Simulation summary

compound, system, theory, remark, "vacuum potential energy step change from the unmodified surface, relative to the deep-slab potential [eV]"
"β-Si3N4(10-10) (4.5 NH2/nm², 4.5 NH/nm²) after Br substitution of 1.5 NH2/nm²", 1.32 nm^2 surface supercell, r2SCAN+rVV10, -, 0.68
H-terminated 4H-SiC(000-1) (one H per top C) with 1.0 H per nm² replaced by I, 0.98 nm^2 surface supercell, HSE06//r2SCAN+rVV10, on the hexagonally stacked one of this polytype's two terraces; r2SCAN+rVV10 missed its lab check on level shifts, 0.47
"H-terminated Ge(111) surface, one H atop each top Ge atom, after Cl substitution of 2.4 H nm⁻²", 1.25 nm^2 surface supercell, rev-vdW-DF2//r2SCAN+rVV10, r2SCAN+rVV10 missed its lab check on level shifts, 0.81
HF-loaded (1.0 per nm²) AlN(0001) with 75 % F coverage relative to top-layer Al, 1.00 nm^2 surface supercell, rev-vdW-DF2//r2SCAN+rVV10, "a rebuilt layer, which a real surface needn't reach; the polar slab has an unscreened field", 0.55
"hydroxylated monoclinic ZrO2(001), with 7.5 bridging OH per nm², after replacing 5.6 OH per nm² by F", 1.07 nm² cell, HSE06//r2SCAN+rVV10, -, 0.88
"diamond(100)-(2×1), with one H on each dimer atom, after replacing 1.0 H per nm² by F", 1.01 nm^2 surface supercell, HSE06//r2SCAN+rVV10, r2SCAN+rVV10 missed its lab check on level shifts, 0.32
"initially bare amorphous InGaZnO4, after replacing 6.0 O per nm² by 2 Cl each", 1.16 nm² cell, RPBE//r2SCAN+rVV10, "a rebuilt layer, which a real surface needn't reach; one patch of a glass that a learned potential made", 1.43
"GaN(10-10) with 4.1 × 10¹⁴ NH2 cm⁻² replaced by Br, starting from one NH2 per top Ga and one H per top N", 0.99 nm^2 surface supercell, r2SCAN+rVV10, -, 0.85
"initially bare monoclinic HfO2(-111), after adsorbing 1.5 HBr per nm²", 1.31 nm² cell, r2SCAN+rVV10, -, 0.24
initially clean rutile GeO2(110) with 5.6 O atoms per nm² each replaced by 2 Cl atoms, 1.07 nm^2 surface supercell, HSE06//r2SCAN+rVV10, "a rebuilt layer, which a real surface needn't reach; sensitive to the slab's thickness", -0.71
rearranged fluorinated hex-La2O3(0001) carrying F and 1.7 adsorbed HF per nm², 1.20 nm^2 surface supercell, RPBE//r2SCAN+rVV10, "a rebuilt layer, which a real surface needn't reach", 0.06
originally pristine α-quartz SiO2(0001) siloxane surface that has adsorbed 7.0 HCl per square nanometer, 1.44 nm^2 surface supercell, r2SCAN+rVV10, "a rebuilt layer, which a real surface needn't reach", -0.43
structurally rearranged fluorine-bearing amorphous Al2O3 with 3.6 oxygen atoms per square nanometer each replaced by 2 F, 1.11 nm^2 surface supercell, r2SCAN+rVV10, "a rebuilt layer, which a real surface needn't reach; one patch of a glass that a learned potential made", -0.25
"Si(111) slab with F surface coverage of 5.2 atoms per square nanometre, built from the bare (2×2) surface with adatoms and rest atoms", 1.53 nm^2 surface supercell, HSE06//r2SCAN+rVV10, "a rebuilt layer, which a real surface needn't reach; r2SCAN+rVV10 missed its lab check on level shifts", 0.97
"initially bare rutile TiO2(110), after replacing 3.5 O per nm² by S", 1.15 nm² cell, RPBE//r2SCAN+rVV10, sensitive to the slab's thickness, 0.41
initially unpassivated GaAs(110) with hydrogen adsorbed to an areal density of 1.5 atoms/nm², 1.35 nm^2 surface supercell, r2SCAN+rVV10, this method missed its lab check on level shifts, -0.04